Calculations on monoclinic ordered Ga$_{0.4}$Sc$_{0.6}$N [No. 12] with DFT-LDA yield a theoretical band-gap energy of 1.03 eV.